DFT results

unsupported (100) nanosheet comprising 6 cationic layers of antipolar Pbca-HfO₂, indexed with a = 10.0 Å, b = 5.2 Å, c = 5.0 Å, coverage of 2 HF per 26 Å² on each surface / r2SCAN+rVV10 (remark: not checked against measurements) / surface stress along the 5.04 Å cell edge (tensile positive) -1.18 N/m / surface stress in the in-plane direction orthogonal to the 5.04 Å edge of the surface cell (positive values tensile) -0.64 N/m / magnitude of the shear component of the surface stress along the 5.04 Å axis 0.00 N/m
free-standing (101) slab of polar orthorhombic (Pca21) Hf₀.₅Zr₀.₅O₂ with 8 cation layers, P along c, Hf and Zr ordered on alternate planes, adsorption of 1 × (F⁻ on the positive side, H⁺ on the negative side) per 37 Å² / r2SCAN+rVV10 (remark: not checked against measurements) / surface stress along the 5.04 Å cell edge (tensile positive) 0.88 N/m / surface stress in the in-plane direction orthogonal to the 5.04 Å edge of the surface cell (positive values tensile) 5.50 N/m / magnitude of the shear component of the surface stress along the 5.04 Å axis 1.40 N/m